First-principles data

formula; space group; system; theory; remark; result
the gas-phase dissociative electron attachment e⁻ + CH4 → CH3⁻ + H; -; -; r²SCAN-D4//ωB97X-D3(BJ); not checked against measurements; thermochemical threshold energy at 0 K 4.38 eV
vacancy-compensated Hf-doped GaN in the layered hexagonal phase, kept flat, with 6.25% Hf and 2.08% vacancies per cation site; -; stress-free, one quasi-random Ga44Hf3N48 cell; r2SCAN; not checked against measurements; energy relative to the wurtzite phase 387.3 meV per formula unit
gaseous AlBr3(C2H4); -; -; PBE0-D3(BJ); -; "dipole moment 4.09 D; HOMO energy -8.11 eV; theoretical HOMO-LUMO gap 6.05 eV; zero-point energy 150.2 kJ/mol; standard entropy at 298 K 429 J/(mol K); harmonic wavenumber of the strongest infrared band 477 cm-1"
CpH adsorbed on Co/Si-terminated CoSi2(110); -; -; RPBE//rev-vdW-DF2; the same calculation in rev-vdW-DF2 missed its lab check; "adsorption energy (negative if bound) -0.40 eV; formation energy (against CH4(g) and H2(g)) 6.10 eV"
gallium nitride; -; Fe at an interstitial site (Fe_i), charge +3, spin 5/2, about C3v symmetry, nucleus: Ga with 4 N at 1.88 to 2.06 Å and 1 Fe at 2.54 Å, 2.54 Å from the atom with the most spin, mean of 3 alike; PBEsol on HSE06 geometries; the sign means little, as η is near 1; quadrupole coupling eQVzz/h of ⁶⁹Ga -41.1 MHz
alpha-quartz GeO2; P3121; Y on Ge's site; r²SCAN with HSE06 band edges; this method missed its lab check; "highest stable charge 3 e; lowest stable charge -1 e"
CH2F2 adsorbed on bare C54-TiSi2(001); -; coverage 0.64 per nm², intact; r²SCAN+rVV10; "the thin slab distorts; the surface is metastable, as it has a lower form"; "shortest bond from adsorbate F to surface Ti 2.22 Å; largest change in C-F bond length on adsorption 0.055 Å; largest change in C-H bond length on adsorption -0.003 Å"
electron-induced heterolysis Ti(OH)4 → Ti(OH)3⁺ + OH⁻ in the gas phase; -; -; r²SCAN-D4//ωB97X-D3(BJ); not checked against measurements; thermochemical threshold energy at 0 K 10.18 eV